Computed values

We ran r²SCAN+rVV10 on the reaction O-H* + MoO2Cl2 → O-MoO2Cl* + HCl at a full inhibitor layer of aniline (bound by aniline + OH* → C6H6N* + H2O; 3.4 per nm²), less one molecule per cell, on a-SiO₂ (4.1 OH/nm²) (1.45 nm² cell) (remark: one patch of a glass that a learned potential made; the slab has a lower form) and found that its reacting H-Cl distance at the transition state is 1.71 angstrom, its reacting Mo-O distance at the transition state is 2.04 angstrom, its rTS(O–H), shortest of 3 reacting contacts is 0.99 angstrom, its largest of 3 reacting O–H interatomic distances at the saddle point is 1.87 angstrom and its reacting Mo-Cl distance at the transition state is 2.53 angstrom.